Computed values

Task: estimate the DFT-PBE result for MoN2W (100) (Imm2) (5.7 Å film).
Answer: work function Φ 4.51 eV

Task: estimate the MS2 result for a neutral Ge vacancy in Ge3N8Si3 (P-6) (28-atom cell).
Answer: M_tot per cell 4 μB and largest on-site spin moment 0.601 μB

Q: What does DFT (LDA) give for an atomically thin sheet of MoSSe (Cm) (1 layer)?
A: The computed minimum vertical band gap is 1.523 eV.

Task: estimate the DFT-r2SCAN result for a Cu-on-Mg substitution (site 2 of 2) in Mg3O5Zn2 (R-3m) (1 in 12) (remark: doubtful: it includes the strain energy of another functional's geometry).
Answer: ΔE_sub 5.09 eV

Q: What does DFT-PBEsol give for MoNW (Imma)?
A: The a-axis length is 4.173 Å, the b-axis lattice constant is 4.218 Å, the c-axis lattice parameter is 8.149 Å, the calculated density is 13.60 g cm⁻³, the mean nearest-neighbour (NN) spacing is 2.102 Å and the minimum atomic pair distance r_min is 2.096 Å.

Q: What does DFT-PBEsol give for BiCuOTe (P4/nmm)?
A: The ΔEf is -0.58 eV per atom.

Task: estimate the revPBE result for AuNi2TiZn2 (P4mm).
Answer: DOS within ~0.2 eV of EF 0.765 states/eV per atom

Task: estimate the DFT (LDA) result for SeTl (101) (I4/mcm) (7.8 Å film) (remark: doubtful: the cells may differ in a second way, such as a distortion that only some of them made, so their differences needn't come from the stated change).
Answer: electron affinity χ 4.50 eV

Task: estimate the revTPSS result for fcc Ti.
Answer: DOS within ~0.4 eV of EF 1.656 states/eV per atom

Q: What does DFT (LDA) give for C5W6 (110) (C2/m) (8.7 Å film)?
A: The work function Φ is 4.69 eV.

Task: estimate the LDA (VWN) result for CHf2N (P4/mmm).
Answer: DOS within ~0.2 eV of EF 0.221 states/eV per atom and average Fermi velocity 8.880 10⁵ m/s

Q: What does DFT-PBE give for Hf2IMgN3 (110) (P4/mmm) (6.7 Å film)?
A: The electron affinity χ is 4.32 eV.

Task: estimate the DFT (LDA) result for a neutral C vacancy in α-CTa2 (27-atom cell, C-rich) (remark: doubtful: it includes the strain energy of another functional's geometry).
Answer: formation energy E_f 3.24 eV

Q: What does DFT-r2SCAN give for the (001) surface of C49 TiSi2 (Cmcm) (3.6 Å film) (remark: doubtful: it includes the strain energy of another functional's geometry)?
A: The surface energy σ is 1.79 J/m2.

Task: estimate the PET-OMAD-S (machine-learned potential) result for AlN4Sc2Y (010) (Cm) (7.9 Å film).
Answer: surface energy σ 2.59 J/m2

Task: estimate the MACE-MPA-0 (machine-learned potential) result for a neutral Cu vacancy (6-fold site) in Cu5Sr (P6/mmm) (under +3% of biaxial strain in the (0001) plane, 36-atom cell, Sr-rich).
Answer: formation energy E_f 0.66 eV